D019 MoIr<sub>3</sub>, (0001) top surface, current in that plane and perpendicular to [11-20], single crystal with fully diffuse surfaces
functional: r2SCAN + a Boltzmann size-effect model
remark: not checked against measurements; its bulk resistivity comes from a calculation that missed its lab check
resistivity of a 5 nm wide square wire at 295 K: 30.5 μΩ cm
resistivity of a 10 nm wide square wire at 295 K: 22.9 μΩ cm
resistivity of a 20 nm wide square wire at 295 K: 18.8 μΩ cm

tetragonal LaPd<sub>2</sub>Ga<sub>2</sub> [P4/nmm, no. 129], r2SCAN structure
functional: r2SCAN + Boltzmann transport with a constant relaxation time
remark: this method missed its lab check on Hall coefficients for a constant mean free path; a lower, magnetic state may exist; the mean Hall coefficient's sign depends on the scattering that is assumed; so anisotropic that a polycrystal's value can lie far from the mean
low-field Hall coefficient R<sub>0</sub> for H ∥ a at T = 295 K: -0.087 ×10⁻¹⁰ m³/C
normal Hall coefficient at 295 K in a weak magnetic field parallel to c (negative for n-type conduction): 0.950 ×10⁻¹⁰ m³/C
ordinary ⟨R<sub>H</sub>⟩ (295 K, B → 0, orientation average): 0.259 ×10⁻¹⁰ m³/C

bare monoclinic HfO2(-111), surface O atom (bonded to H and 2 Hf; 0.1 Å above the adsorbate-free surface's top heavy atom) beside reacted acetylacetone (enol) (split into C5H7O2 (on Hf) and H (on O)), coverage 0.76 per nm²
functional: HSE06 ΔSCF on r2SCAN+rVV10 geometries
remark: its lab check passed, but had no case like this; other products may be lower
O 1s core-electron binding energy (CEBE) from the adsorbate-free substrate's vacuum level on a scale anchored to one measured line: 537.00 eV
O 1s BE shift from the substrate signal: 1.51 eV

beta-silicon nitride, C<sub>Si</sub>–H<sub>i</sub> center, in its lowest form at each charge
functional: DD-r2SCAN
remark: not checked against measurements
(+1/−1) defect level above the top of the valence band: 3.40 eV
pressure coefficient of ε(+1/-1) − E<sub>V</sub>: 0 meV/GPa
∂(E<sub>CBM</sub> − ε(+1/-1))/∂P: 14 meV/GPa